Si(111) whose top-layer Si atoms each carry one H, etch step (*Si)SiBr3 + Br2(g) → *SiBr + SiBr4(g) (Br2 breaking the last Si-Si back bond), simulation cell with a 1.15 nm² cross-section parallel to the surface
functional: r2SCAN+rVV10
zero-point energy contribution to the activation energy from the adsorbed state: -0.02 eV
zero-point correction to the apparent activation barrier, measured from the separated reactants: -0.01 eV
zero-point energy contribution to the adsorption energy prior to reaction: 0.01 eV
ΔE$_{ZPE}$ for the reaction, from isolated reactants to isolated products: 0.02 eV

silanol-terminated SiO$_{2}$(101) in the α-cristobalite structure, α$_{OH}$ = 4.9 OH/nm² (single silanols only), reaction Hf-O-H* + AlMe3 → Hf-O-AlMe2* + CH4 (next cycle's ligand exchange; following O-H* + HfCl4 → O-HfCl3* + HCl and then O-HfCl3* + H2O → O-HfCl2(OH)* + HCl and then O-HfCl2(OH)* + H2O → O-HfCl(OH)2* + HCl and then O-HfCl(OH)2* + H2O → O-Hf(OH)3* + HCl; the grafted Hf is bonded to one O and one OH of the surface), cell cross-section 1.63 nm² parallel to the surface
functional: r2SCAN+rVV10
ZPE contribution to the surface reaction barrier E$_{a}$, referenced to the adsorbed reactant: -0.12 eV
ΔZPE of the transition state relative to the separated reactants: -0.02 eV
ZPE contribution to the adsorption energy of the precursor state before reaction: 0.10 eV
change in zero-point energy from the separated reactants to the separated products: 0.05 eV

otherwise clean Si(001)-2×1, with its top layer of Ge, reaction PH2* → PH* + H* (decomposition of an adsorbed fragment; the group's H moves to a surface Ge atom that is two bonds from its site, and its P atom bonds to a surface Ge atom that is two bonds from its site) at the two atoms of one dimer (Ge-PH2 and Ge-H), 2.36 nm² cell
functional: r2SCAN+rVV10
ΔE$_{ZPE}$ of activation: -0.11 eV

fluorinated anatase TiO2(101), with 10.3 F per nm², ligand transfer F* + Si(CH3)4 → CH3* + SiF(CH3)3, which hands CH3 to a top Ti atom (originally bonded to 4 O and 2 F), 1.16 nm² cell
functional: r2SCAN+rVV10
zero-point energy contribution to the activation energy from the adsorbed state: -0.01 eV
zero-point correction to the apparent activation barrier, measured from the separated reactants: -0.01 eV
zero-point energy contribution to the adsorption energy prior to reaction: 0 eV
ΔE$_{ZPE}$ for the reaction, from isolated reactants to isolated products: -0.04 eV

Ge(100)-(2×1), with one H on each dimer atom, etch step (*Ge)2(*GeH)GeF + HF(g) + NH3(g) → (*Ge)(*GeH)GeF2 + *GeH + NH3(g) (HF breaking the Ge-Ge back bond, with NH3 as the proton's relay), 1.28 nm² cell
functional: r2SCAN+rVV10
remark: the saddle covers only a later part of the step
zero-point contribution to the activation barrier measured from the adsorbed reactant: -0.12 eV
ZPE(TS) − ZPE(separated reactants): 0.03 eV

unpassivated Mo(110) surface, reaction SiH4 → SiH3* + H* (dissociative adsorption), cell cross-section 1.12 nm² parallel to the surface
functional: r2SCAN+rVV10
ZPE contribution to the surface reaction barrier E$_{a}$, referenced to the adsorbed reactant: -0.02 eV
ΔZPE of the transition state relative to the separated reactants: -0.05 eV
ZPE contribution to the adsorption energy of the precursor state before reaction: -0.02 eV
zero-point vibrational energy (ZPVE) correction to the reaction energy of the product relative to the separated reactants: -0.03 eV

unpassivated Ir(111) surface, reaction Me* → CH2* + H* (ligand's decomposition on a metal; following CH4 → Me* + H), cell cross-section 1.02 nm² parallel to the surface
functional: r2SCAN+rVV10
ΔE$_{ZPE}$ of activation: -0.11 eV
zero-point vibrational energy (ZPVE) correction to the reaction energy: -0.14 eV

β-Si$_{3}$N$_{4}$ (0001) surface with NH$_{2}$ and NH densities of 6.0 and 6.0 nm⁻², respectively, reaction N-HfCl3* + NH3 + NH3 → N-HfCl2(NH2)* + NH3·HCl (co-reactant's ligand exchange; following N-H* + HfCl4 → N-HfCl3* + HCl; the grafted Hf is bonded to one N and three NH2 of the surface), cell cross-section 1.50 nm² parallel to the surface
functional: r2SCAN+rVV10
ZPE contribution to the surface reaction barrier E$_{a}$, referenced to the adsorbed reactant: 0.08 eV
ΔZPE of the transition state relative to the separated reactants: 0.22 eV
zero-point correction to the co-adsorption energy of both molecules before reaction: 0.14 eV